First-principles data

reaction in water with HF and Hf(OH)$_3$(OHf(OH)$_3$) as reactants and HfF(OH)$_3$ and Hf(OH)$_4$ as products, solutes in molecular (undissociated) form, 1 M in pure water, implicit solvation only | ωB97M-V/C-PCM//B3LYP-D4 (remark: checked against only a few measurements) | G(products) − G(reactants) at 25 °C: -46.7 kJ mol⁻¹
Si3Ge (P-4m2) with In on 2.08% of the Si sites (7.5×10²⁰ cm⁻³), ordered alloy, periodic array of neutral dopants, site beside 2 Si and 2 Ge, at the undoped r2SCAN lattice, site symmetry mm2, no spin-orbit coupling | HSE06 on r²SCAN geometries (remark: not checked against measurements; another form is close in energy, and other methods may prefer it) | shift caused by doping in the lowest of the levels split from the top of the valence band: 0.170 eV | spectral weight of the lowest sublevel of the split valence band edge: 46 % | energy shift upon doping of the second-lowest component of the split valence band maximum: 0.231 eV | spectral weight in the next-to-lowest level arising from valence band edge splitting: 43 %
an O vacancy near the interface of amorphous Al2O3 on amorphous InGa3Zn2O8, 6.7 Å into the amorphous InGa3Zn2O8 from interface 2, total charge +2, reaction: H in the O vacancy + H on a nearby anion → the vacancy + H2 | r²SCAN + transition-state theory with a kT/h prefactor (remark: one path at one site in one model; the reactants have a lower arrangement; not checked against measurements) | decadic logarithm of the forward rate constant in 1/s, corrected for zero-point energy, at 125 °C: 0.1 | decadic logarithm of the forward rate constant in 1/s, corrected for zero-point energy, at 400 °C: 5.6
near-interface regular Ga–O bond, a-Al$_2$O$_3$ on a-InGaZnO$_4$, 2.3 Å into the amorphous InGaZnO4 from interface 1, total charge 0, reaction: among the atoms of Ga-O + H2, a step that breaks Ga-O, In-O, In-O, In-O, Zn-O, Zn-O, Zn-O, O-Al and H-H and forms In-O, In-O, Zn-O, Zn-H, Zn-O, O-H and O-Al | hybrid DFT (HSE06) (remark: one path at one site in one model; a more direct path may be much lower; may include a change elsewhere in the stack; not checked against measurements) | energy of the transition state with respect to the neutral site plus free H$_2$: 1.56 eV
amorphous solid Ta$_2$Si, amorphized by a melt-quench cycle | DFT-PBEsol (remark: a learned potential made the glass) | typical nearest-neighbour Si–Si separation: 2.62 Å | typical d(Si–nearest Ta): 2.54 Å | typical nearest-neighbour Ta–Ta separation: 2.76 Å
barium-doped ZrO$_2$ in the polar Pca2_1 phase, Ba on 6.25% of cation sites with compensating V_O on 3.12% of O sites, coherently strained (111) film, -2% biaxial, disorder represented by one Zr$_{30}$Ba$_2$O$_{62}$ quasirandom cell, single ferroelectric domain, 1-axis long, 3-axis parallel to the fluorite-referenced polarization | DFT (r2SCAN) (remark: not checked against measurements) | d$_{33}$,eff of a clamped film along the film normal: -12.11 pm/V
reaction Mo(CH3NCH2)(N(CH3)2)3* → Mo(N(CH3)2)3* + CH3NCH2* on Mo/N-terminated β-Mo2N(001) | RPBE//rev-vdW-DF2 | activation energy from the adsorbed reactant: 0.41 eV
surface reaction AlH$_3$_ads → AlH$_2$_ads + H_ads on single-crystal Rh(111) | rev-vdW-DF2 | aluminum-hydrogen distance in the activated complex (bond being broken): 2.37 Å | imaginary frequency of the transition state (magnitude, rigid slab): 362 cm-1 | q$_{Bader}$(ads) at the TS: 0.98 e | change in forward activation energy on including zero-point energy: -0.04 eV
the gas-phase dissociative ionization e⁻ + AcOEt → CH3CHOC(O)CH3 + H⁺ + 2 e⁻, parent molecule: ethyl acetate | B2GP-PLYP-D3(BJ)//ωB97X-D3(BJ) (remark: this method's mean absolute error is over its lab check's limit) | thermodynamic threshold energy at 0 K: 17.62 eV
EtOH adsorbed on bare Ta(110), coverage 0.81 per nm², reacted: split into C2H5O (on Ta) and H (on Ta), 1 O-H bond opened | r²SCAN+rVV10 (remark: this method missed its lab check; other products may be lower) | reactive chemisorption energy, gas-phase reference (negative = exothermic): -3.86 eV
water-solvated [GeF$_3$(OH)(H$_2$O)$_2$] complex, S = 0 state in an octahedral environment | B3LYP-D4/C-PCM with no outer waters | highest normal-mode frequency (harmonic): 3802 cm-1
gaseous AlH(PH3), name: hydrido(phosphine)aluminium | ωB97X-D3(BJ) | zero-point vibrational energy (ZPVE): 0.853 eV | highest harmonic frequency ω$_{max}$: 2508 cm-1